First-principles data

Q: What does r2SCAN + transition-state theory give for interstitial molecular H2 in amorphous In-Ga-Zn-O with In:Ga:Zn of 3:1:1 (mean over sites beside voids) (remark: a learned potential made the glass; not checked against measurements)?
A: The log10 of the hop frequency (s⁻¹) of H2 over its lowest migration barrier at 100 °C, q = 0 is -2.4, the log10 of the hop frequency (s⁻¹) of H2 over its lowest migration barrier at 250 °C, q = 0 is 1.8 and the log10 of the hop frequency (s⁻¹) of H2 over its lowest migration barrier at 400 °C, q = 0 is 4.1.

Task: estimate the r²SCAN result for an O atom (bonded to 4 Zn; 3.17 Å from the defect) at an O vacancy holding one H (charge -1; as H on metal; the missing O was bonded to 1 Ga and 3 Zn; nearest metals Ga at 1.6 Å, Zn at 1.7 Å, Zn at 2.1 Å, Zn at 2.2 Å and Zn at 3.0 Å) in a-GaZnO (Ga:Zn = 1:5) (remark: not checked against measurements; a learned potential made the glass; it may ionize in a larger cell; metals trap two of the electrons, and in HSE06 such forms are almost never as stable as charge +1; without the cell's charged background, about 0.2 eV higher per unit of positive charge; with the core hole its sign may differ).
Answer: initial-state O 1s core-level shift (CLS) from the mean O binding energy in the defect-free film -0.09 eV and ΔEB(O 1s, initial state) with respect to the same site in the defect-free cell -0.45 eV

Task: estimate the harmonic transition-state theory on rev-vdW-DF2 result for bond scission in SiHI2* yielding SiI2* + H* on Si-terminated Mo3Si(110) after adsorption of an additional 11.8 Si atoms nm⁻² (in-plane cell area 1.35 nm²) (remark: this method missed its lab check on clean surfaces' barriers; the surface itself rearranges; an adsorbed state may be short-lived).
Answer: log10 of the backward rate constant in site⁻¹ s⁻¹ at 300 °C and unit coverages 4.4

Task: estimate the r2SCAN on r2SCAN+rVV10 geometries result for the reaction Si-C + HCl → Si-Cl + H-C of one molecule with one Si-C bond in amorphous SiOCN network in which 11% of the atoms are hydrogen (simulation cell Si40O40N18C10H14) (lowest-lying among such bonds considered) (remark: barely checked against measurements; the glass is a bond-switching model; probably about 0.2 eV too low, to judge by coupled cluster on molecules; includes a lasting rearrangement of the glass; a higher saddle may lie on the way).
Answer: E(TS) − E(free molecule) − E(empty glass) 0.98 eV